Computed values

| Formula | Symmetry | Case | Theory | Remark | Result |
|---|---|---|---|---|---|
| PdIrLa | Imma | - | r²SCAN | - | bulk modulus 149 GPa |
| CoTiSi | P-62m | substitutional nickel on the cobalt site, 1 out of 9 | LDA | - | density of states within about 0.4 eV of the Fermi level 0.746 states/eV per atom |
| GaAl3As2P2 | Pm | - | GGA-PBEsol | - | theoretical band gap 1.3 eV |
| Au6RhZr2 | C2/m | (100) facet, 12.0 Å thick layer | HSE06 | doubtful: it includes the strain energy of another functional's geometry | surface energy 1.3 J/m2 |
| Ag2LaCa2Ge2 | R-3m | (11-20) facet, 9.1 Å thick layer | HSE06 | - | theoretical band gap 0.0 eV |
| SiSSe | P21/c | - | HSE06+D3 | - | mean distance from Si to its 4 nearest neighbours 2.202 Å |
| Ni2ZrSi2 | I4/mmm | substitutional lead on the nickel site, 1 out of 10 | r²SCAN | - | lattice constant a 3.788 Å; lattice constant c 9.897 Å; mean distance from the doped site to its 4 nearest neighbours 2.570 Å; change in volume per atom 4.749 % |
| A-site-ordered perovskite Cu3V4YO12 | - | neutral oxygen-site vacancy, pure-element reservoirs, 40-atom supercell | r2SCAN+D3(BJ) | doubtful: it includes the strain energy of another functional's geometry | defect formation energy 4.2 eV |
| GaTaSc | P4/nmm | substitutional tin on the gallium site, 1 out of 8 | LAK | - | density of states within about 0.4 eV of the Fermi level 0.537 states/eV per atom |
| Ni5Mn | P-62m | (10-10) facet, 3.7 Å thick layer | HSE06 | - | net moment 1.4 μB/atom |
| RhNb | Pmma | substitutional cadmium on the rhodium site (site 2 of 2), 8.33% Cd substitution | GGA-PBEsol | - | density of states within about 0.4 eV of the Fermi level 0.860 states/eV per atom |
| GaAl4As5 | I-4m2 | - | GGA-PBEsol | - | lowest optical phonon at the zone centre (negative if imaginary) 64.14 cm⁻¹ |
| Al3Ga4P7 | Imm2 | substitutional silicon on the gallium site (site 1 of 2), 1 out of 8 | MACE-MPA-0 (machine-learned potential) | - | substitution energy 0.9 eV |
| ScAgS2 | P3m1 | - | GGA-PBEsol | - | elastic constant C44 13.87 GPa; Poisson's ratio (Hill average) 0.376; longitudinal speed of sound in a polycrystal 4.924 km/s; transverse speed of sound in a polycrystal 2.197 km/s; elastic Debye temperature 271.6 K |
| InZr3 | - | (0001) slab, ~10 Å thick, outermost In replaced by Pb | HISS | - | work function 4.1 eV |
| CaBa2F6 | Immm | (010) facet, 8.9 Å thick layer | HSE06 | - | electron affinity 3.1 eV |